Computed values

Within LDA, the (110) surface of TaNbC2 (P4/mmm) (6.7 Å film) (remark: doubtful) is found to have an electronic DOS in a window of about ±0.2 eV centered on the Fermi energy of 0.421 states/eV per atom.
Within PBEsol, the (11-20) facet of AlCu (P-6m2, #187) (slab thickness = 6.9 Å) is found to have an electronic DOS in a window of about ±0.2 eV centered on the Fermi energy of 0.335 states/eV per atom.
A (101) thin film of NiFe (t_film ≈ 10 Å, surface ∥ parent {111}_cubic, outermost Fe → Ru) was studied in PBE, where its electronic DOS in a window of about ±0.2 eV centered on the Fermi energy equals 1.148 states/eV per atom, its spin polarisation near the Fermi level equals -18.64 % and its maximum spin magnetic moment on a single atom equals 2.598 μB.
The (100) surface of LaMnRuSi2 (I-4m2) (8.1 Å film) was studied in PBEsol, where its electronic DOS in a window of about ±0.2 eV centered on the Fermi energy equals 0.627 states/eV per atom, its spin polarisation near the Fermi level equals -0.73 % and its maximum spin magnetic moment on a single atom equals 3.108 μB.
Within r2SCAN, Ti3NbCN3 (Cm, #8) is found to have an electronic DOS in a window of about ±0.2 eV centered on the Fermi energy of 0.367 states/eV per atom.
Within PBE, the (100) facet of PdNiSi2 (Pmn21, #31) (slab thickness = 10.2 Å) is found to have an electronic DOS in a window of about ±0.2 eV centered on the Fermi energy of 0.382 states/eV per atom.
Within r2SCAN, Y2Mn2AlSb (Amm2, #38) is found to have an electronic DOS in a window of about ±0.2 eV centered on the Fermi energy of 0.511 states/eV per atom, a spin polarisation near the Fermi level of -28.94 % and a maximum spin magnetic moment on a single atom of 3.618 μB.
The (11-20) facet of Ta2CAl (R-3m, #166) (slab thickness = 4.6 Å) was studied in PBEsol, where its electronic DOS in a window of about ±0.2 eV centered on the Fermi energy equals 0.631 states/eV per atom.
The (111) facet of bcc wolfram (slab thickness = 3.6 Å) was studied in PBEsol, where its electronic DOS in a window of about ±0.2 eV centered on the Fermi energy equals 1.681 states/eV per atom.
The (10-10) surface of TaN (P63/mmc) (10.0 Å film) was studied in PBEsol, where its electronic DOS in a window of about ±0.2 eV centered on the Fermi energy equals 0.372 states/eV per atom.
The (100) surface of TiNbGe2Si2 (C2) (4.3 Å film) was studied in PBEsol, where its electronic DOS in a window of about ±0.2 eV centered on the Fermi energy equals 0.516 states/eV per atom.
The (001) facet of Pt2Ni3 (C2/m, #12) (slab thickness = 4.2 Å) was studied in vdW-DF-cx, where its electronic DOS in a window of about ±0.2 eV centered on the Fermi energy equals 1.877 states/eV per atom, its spin polarisation near the Fermi level equals -72.99 % and its maximum spin magnetic moment on a single atom equals 0.945 μB.
Within PBE, face-centered cubic ruthenium metal is found to have an electronic DOS in a window of about ±0.2 eV centered on the Fermi energy of 1.055 states/eV per atom and a Fermi-surface average of vF of 6.971 10⁵ m/s.
Within PBE, the (10-10) facet of RuCu2Al6 (P-3m1, #164) (slab thickness = 3.5 Å) (remark: doubtful) is found to have an electronic DOS in a window of about ±0.2 eV centered on the Fermi energy of 0.453 states/eV per atom.
Within LDA, the (100) surface of α-MoSi2 (I4/mmm) (6.4 Å film) is found to have an electronic DOS in a window of about ±0.2 eV centered on the Fermi energy of 0.698 states/eV per atom.
Within LDA, a 2D sheet of NbSnS2Se2 (Cm, #8) (2 monolayers) is found to have an electronic DOS in a window of about ±0.2 eV centered on the Fermi energy of 0.431 states/eV per atom.